Calculated properties

| Crystal | Symmetry | Theory | Result |
|---|---|---|---|
| strontium gold oxide (Sr$_{5}$Au$_{2}$O$_{8}$) | #139 | r2SCAN meta-GGA | elongation of the equilibrium shape 1; flatness of the equilibrium shape 1.51; share of the equilibrium shape on its main form of face 82 %; mean surface energy of the equilibrium shape 0.89 J/m²; formation energy of a 5 nm particle -2.084 eV per atom; sphericity of the equilibrium shape 0.87 |
| iron cobalt boride (FeCo$_{3}$B$_{4}$) | #6 | r2SCAN meta-GGA | elongation of the equilibrium shape 1.086; flatness of the equilibrium shape 1.11; share of the equilibrium shape on its main form of face 34 %; mean surface energy of the equilibrium shape 2.51 J/m²; formation energy of a 5 nm particle -0.099 eV per atom; sphericity of the equilibrium shape 0.92 |
| Hf$_{5}$C$_{4}$N | #71 | r2SCAN meta-GGA | elongation of the equilibrium shape 1; flatness of the equilibrium shape 1; mean surface energy of the equilibrium shape 1.81 J/m²; formation energy of a 5 nm particle -1.095 eV per atom; sphericity of the equilibrium shape 0.81 |
| ordered GaSb$_{0.25}$As$_{0.75}$ | #215 | r2SCAN+rVV10 | elongation of the equilibrium shape 1; flatness of the equilibrium shape 1; share of the equilibrium shape on its main form of face 91 %; mean surface energy of the equilibrium shape 0.782 J/m²; formation energy of a 5 nm particle -0.201 eV per atom; sphericity of the equilibrium shape 0.92 |
| rubidium nickel sulfide (RbNi$_{2}$S$_{2}$) | #139 | r2SCAN meta-GGA | elongation of the equilibrium shape 1; flatness of the equilibrium shape 1.14; mean surface energy of the equilibrium shape 0.36 J/m²; formation energy of a 5 nm particle -0.679 eV per atom; sphericity of the equilibrium shape 0.91; share of the equilibrium shape on {001} 6.1 % |
| L10 PtNi | #123 | r2SCAN meta-GGA | elongation of the equilibrium shape 1; flatness of the equilibrium shape 1.01; mean surface energy of the equilibrium shape 1.855 J/m²; formation energy of a 5 nm particle 0.069 eV per atom; sphericity of the equilibrium shape 0.91 |
| barium indium oxide (Ba$_{3}$In$_{4}$O$_{9}$) | #155 | r2SCAN meta-GGA | elongation of the equilibrium shape 1.16; flatness of the equilibrium shape 1; share of the equilibrium shape on its main form of face 57 %; mean surface energy of the equilibrium shape 0.90 J/m²; formation energy of a 5 nm particle -2.123 eV per atom; sphericity of the equilibrium shape 0.919 |
| Sm-Rh-Bi compound SmRhBi | #62 | r2SCAN+rVV10 | elongation of the equilibrium shape 1.11; flatness of the equilibrium shape 1.07; share of the equilibrium shape on its main form of face 18 %; mean surface energy of the equilibrium shape 1.22 J/m²; formation energy of a 5 nm particle -0.635 eV per atom; sphericity of the equilibrium shape 0.96 |